{"compound": "low-density non-crystalline InGaZnO₄ (mass density 4.75 g/cm³)", "system": "O atom (bonded to 2 In and 2 Zn at 1.97 to 2.23 Å), defect-free, melt-quenched sample 2", "method": "DFT (r2SCAN)", "remark": "such values missed their lab check; a learned potential made the glass", "¹⁷O quadrupole coupling constant (C_Q) [MHz]": 4.31, "η (EFG)": 0.29}